Calculated properties

Formula  Space group  System  Functional  Remark  Result
isolated system of one neutral silicon atom and one neutral copper atom  -  unrestricted formalism, lowest electronic state obtained  scalar-relativistic r2SCAN  -  ⟨S²⟩ value at R = 1.8 Å 0.76; ⟨S²⟩ value at R = 2 Å 0.76
Si(001)-(2×1), otherwise clean, 1 subsurface Ga atom under the site  -  reaction H* + H* → H2(g) (recombinative desorption) at neighbouring atoms of two dimers in one row (Si-H and Si-H), 2.36 nm² supercell  r2SCAN+rVV10  a bare dimer is flat rather than buckled in some state  R(H-H) in the transition-state geometry, new bond 0.80 Å; TS bond length of the shorter of the two Si–H bonds that are cleaved 2.27 Å; R(Si-H) in the transition-state geometry, longer of the two bonds broken 2.28 Å; minimum possible magnitude of the imaginary frequency at the saddle point 302 cm^-1
single Re atom on free-standing graphene with a V4 pore formed by removing a C atom together with its three nearest neighbours, 6 rim atoms each capped by one H  -  -  RPBE on r2SCAN+rVV10 geometries  the same calculation in r2SCAN+rVV10 missed its lab check  energy at the top of the pass-through path measured from the adatom state on the pristine monolayer -1.25 eV
In-Ga-Zn oxide (amorphous, 3:1:1 metal atomic ratio)  -  O atom (bonded to 3 In; 3.40 Å from the defect) at interstitial H (charge -1; as H on metal; nearest metals In at 1.8 Å, Ga at 1.8 Å, In at 3.1 Å, Ga at 3.1 Å and In at 3.4 Å)  LAK on r2SCAN geometries  such values missed their lab check; a learned potential made the glass; usually not the lowest form at this charge  ¹⁷O C_Q 5.23 MHz
amorphous indium gallium oxide with an atomic In:Ga ratio of 1:1  -  O atom (bonded to 2 In and 1 Ga; to 3 In and 1 Ga without the defect; 2.41 Å from the defect) at an O vacancy (charge +2; the missing O was bonded to 2 In and 1 Ga; nearest metals Ga at 2.5 Å, In at 2.5 Å, In at 2.6 Å, Ga at 2.7 Å and In at 3.4 Å)  DFT-r2SCAN  such values missed their lab check; a learned potential made the glass  ¹⁷O C_Q 5.17 MHz; electric-field-gradient (EFG) asymmetry η 0.74
a-WO3 surface (4.1 OH nm⁻²) representing the native oxide of tungsten  -  reaction [C4H12NSi]H* + Hf(NMe2)4 → [C4H12NSi]Hf(NMe2)3* + HNMe2 (Hf(NMe2)4 = tetrakis(dimethylamido)hafnium) at a full inhibitor layer of bis(dimethylamino)dimethylsilane (bound by SiMe2(NMe2)2 + 2 H* → SiC4H13N* + C2H7N; 2.0 per nm²), surface cell area 1.46 nm²  optB88-vdW//r2SCAN+rVV10  not checked against measurements; a structure isn't fully relaxed; from a constrained structure, not a true saddle; one patch of a glass that a learned potential made; the reference layer relaxed to a lower form  transition-state energy relative to the adsorbed state 1.34 eV
(111) face of Si with one Si–H bond per top-layer atom  -  ordered monolayer of the alkyne C20H38 (Si-H* + R-C≡CH → Si-CH=CHR*, R = octadecyl), coverage 3.13 molecules nm⁻², 2 per surface cell  rev-vdW-DF2  this kind of calculation missed its lab check; such tilts were far too large  mean chain tilt from the substrate normal 57.5 °
In-Ga-Zn oxide (amorphous, 3:2:1 metal atomic ratio)  -  O atom (bonded to 3 In and 1 Zn; 3.81 Å from the defect) at an O vacancy (charge 0; the missing O was bonded to 2 In and 2 Ga; nearest metals In at 2.1 Å, In at 2.1 Å, Ga at 2.1 Å, Ga at 2.4 Å and In at 3.5 Å)  HSE06 on r2SCAN geometries  such values missed their lab check; a learned potential made the glass  ¹⁷O C_Q 3.97 MHz
β-Si3N4(0001) surface terminated with 6.0 OH nm⁻² and 6.0 NH nm⁻²  -  reaction N-H* + Hf(NMe2)4 → N-Hf(NMe2)3* + HNMe2 (Hf(NMe2)4 = tetrakis(dimethylamido)hafnium) at a full inhibitor layer of bis(dimethylamino)dimethylsilane (bound by SiMe2(NMe2)2 + H* → SiC4H12N* + C2H7N; 2.0 per nm²), less one molecule per cell,, in-plane cell area 1.50 nm², pressure of the gas 10 Pa  transition-state theory on ωB97M-V//r2SCAN+rVV10  not checked against measurements; an unconfirmed saddle; other bonds change too; the slab has a lower form; with estimated vibrations  log10 of the site-normalized net reaction rate in s⁻¹ at 150 °C, with competing channels neglected -11.4; log10 of the site-normalized net reaction rate in s⁻¹ at 250 °C, with competing channels neglected -9.7; log10 of the site-normalized net reaction rate in s⁻¹ at 350 °C, with competing channels neglected -8.6
single Mg adatom on bare α-quartz SiO2(0001), closed by siloxane bridges  -  -  r2SCAN+rVV10  -  closest O separation at the energetically most favourable adsorption site 3.86 Å; height above the topmost atom of the clean surface at the most stable adsorption site 3.36 Å; Bader charge at the most stable site 0.05 e; magnitude of the Hirshfeld atomic spin population N↑ − N↓ of the adatom at the minimum-energy site 0.00 μB
zinc-blende GaAs  F-43m  P on Ga's site, net spin 0 μB at charge +2 and 1 μB at charge +1  DFT-HSE06  -  ΔQ in the one-dimensional configuration coordinate diagram (+2/+1) 2.10 amu^½ Å; largest shift in atomic position between the relaxed +2 and +1 charge states 0.10 Å
HfO2 in the orthorhombic Pbcn structure  -  εxx = εyy = +3% referred to the polar phase's (111) plane, this phase's own lowest-energy orientation  DFT-r2SCAN  not checked against measurements  shortest axis of the pseudocubic unit cell 5.010 Å; intermediate edge length of the pseudocubic cell 5.222 Å; max(apc, bpc, cpc) 5.591 Å
isolated system of one neutral potassium atom and one neutral molybdenum atom  -  lowest-energy state found, with respect to the isolated atoms  scalar-relativistic LDA  not checked against measurements  pair interaction energy at an interatomic distance of 0.6 Å 823.4 eV; pair interaction energy at an interatomic distance of 0.7 Å 501.8 eV; pair interaction energy at an interatomic distance of 0.8 Å 309.2 eV; pair interaction energy at an interatomic distance of 0.9 Å 189.6 eV; pair interaction energy at an interatomic distance of 1 Å 120.4 eV; pair interaction energy at an interatomic distance of 1.1 Å 78.75 eV
AlBr⁺ formation from gas-phase AlHBr (e⁻ + AlHBr → AlBr⁺ + H + 2e⁻)  -  -  ωB97M-V//ωB97X-D3(BJ)  not checked against measurements  minimum energy thermochemically required for the reaction at 0 K 10.45 eV
aqueous-phase Si–N bond scission by F⁻/NH4⁺ in the SiN_x model cluster Si(OH)3-NHSiH3  -  associative route in 1 M pre-associated etchant with 3 extra explicit solvent waters  B3LYP-D4/C-PCM  this method missed its lab check; ωB97M-V's Si-N barriers are far below those from measured etch rates  increase in Gibbs energy at 25 °C across the pair of points setting the barrier in ωB97M-V 53.4 kJ/mol
first transition state in the aqueous cleavage of the Sn-N bond of Sn(OH)3-NHSn(OH)3 (a cluster model of the oxidised surface of a nitride of Sn) by H3PO4  -  3 further explicit waters, etchant at 1 mol/L, a path on which the metal first binds the new group; at this point: Sn-O forms  B3LYP-D4/C-PCM  -  length of the Sn–N bond to the leaving group 2.129 Å; magnitude of the imaginary vibrational frequency 61 cm^-1; interatomic distance r(Sn-O) for the developing bond 2.713 Å; attack angle relative to the bond to the leaving group 74 °
amorphous In-Ga-Zn oxide (In:Ga:Zn = 10:1:1)  -  O atom (bonded to 4 In; 3.66 Å from the defect) at interstitial H (charge -1; as a hydroxyl; nearest metals In at 2.6 Å, Ga at 2.6 Å, Ga at 2.8 Å, In at 2.8 Å and In at 3.1 Å)  HSE06 on r2SCAN geometries  such values missed their lab check; a learned potential made the glass; it may ionize in a larger cell; metals trap two of the electrons, and in HSE06 such forms are almost never as stable as charge +1; includes a lasting rearrangement of the glass  ¹⁷O C_Q 2.41 MHz
InGaZnO4  P2/m  Li on Zn's site next to N on O's site, Ga and Zn ordered in rows, charge +1, spin 1/2, on the O site with 2 Ga and 2 Zn at a mean 2.03 Å, about C1 symmetry, nucleus: Ga with 3 O at 1.82 to 1.84 Å and 1 N at 1.90 Å, 1.9 Å from the atom with the most spin  PBEsol on HSE06 geometries  this charge is never the stable one  nuclear quadrupole coupling constant (NQCC) of gallium-69 11.7 MHz; spin-up minus spin-down electron count in the atom's Voronoi cell 0.003 electrons
isolated system of one neutral chlorine atom and one neutral molybdenum atom  -  unrestricted formalism, lowest electronic state obtained  scalar-relativistic r2SCAN  -  ⟨S²⟩ value at R = 0.6 Å 3.75; ⟨S²⟩ value at R = 0.7 Å 0.75; ⟨S²⟩ value at R = 0.8 Å 3.76; ⟨S²⟩ value at R = 0.9 Å 3.76; ⟨S²⟩ value at R = 1 Å 0.76; ⟨S²⟩ value at R = 1.1 Å 0.76
cubic tantalum metal  Im-3m, No. 229  freestanding 3.98-nm-thick (110)-oriented thin film, number of atomic layers N = 17  RPBE on rescaled r2SCAN geometries  -  electronic density of states at the Fermi energy, N(EF) 1.30 states/(eV atom)
CdSe  F-43m  intrinsic stacking fault on (111)  LDA on r2SCAN geometries  -  fault energy per unit area 6.1 mJ/m²
Al(CH3)3 + SiH4 → Al(SiH3)(CH3)2 + CH4 (silylation, gas phase)  -  -  ωB97M-V//ωB97X-D3(BJ)  not checked against measurements  enthalpy of reaction at 298 K 3.6 kJ/mol; reaction free energy ΔG at 100 °C and 1 bar -1.5 kJ/mol; reaction free energy ΔG at 200 °C and 1 bar -2.7 kJ/mol; reaction free energy ΔG at 300 °C and 1 bar -3.9 kJ/mol; reaction free energy ΔG at 400 °C and 1 bar -5.0 kJ/mol
amorphous indium zinc oxide with an atomic In:Zn ratio of 1:3  -  O atom (bonded to 2 In and 2 Zn; 3.22 Å from the defect) at an O vacancy holding one H (charge +1; as H on metal; the missing O was bonded to 1 In and 3 Zn; nearest metals Zn at 1.9 Å, In at 2.1 Å, Zn at 2.3 Å, Zn at 2.8 Å and Zn at 3.2 Å)  DFT-r2SCAN  such values missed their lab check; a learned potential made the glass  ¹⁷O C_Q -2.83 MHz; electric-field-gradient (EFG) asymmetry η 0.65
As2Se3  C2/m  P on As's site, on the 4i site with 3 Se neighbours at a mean 2.47 Å  DFT-HSE06  a charge may not be stable; the carriers may be the host's own; this method missed its lab check  (2−/4−) transition level above the valence band 0.94 eV; (2−/4−) transition level below the conduction band 0.08 eV